DFT results

At the DFT (r2SCAN) level, interstitial B at the Si-terminated CoSi₂(111)/Si-terminated 3C-SiC(111) coincidence interface (minimum-energy interstitial site, 1 solute atom/1.10 nm², supercell matching 9:13 surface cells, rotation θ = 13.9°, ε(SiC) = 1.5%, 1.5%) (remark: not checked against measurements; an idealized interface, with no sites tried inside the SiC; it's nearly two separate defects in one place) shows a segregation energy from its most stable form, which pushes one Co off its site into an interstice, in bulk CoSi2 (negative if bound) of -1.41 eV. At the rev-vdW-DF2 level, interstitial N at the coincidence interface of Si-terminated CoSi2(111) with two sheets of graphene (one solute atom per 1.10 nm², matched at 3:7 surface cells, rotated by 10.9°, graphene strained by 0.1% and 0.1%) (remark: not checked against measurements; an idealized interface, with no sites tried inside the graphene) shows a segregation energy from its most stable form, which pushes one Co off its site into an interstice, in bulk CoSi2 (negative if bound) (most stable site) of -1.14 eV.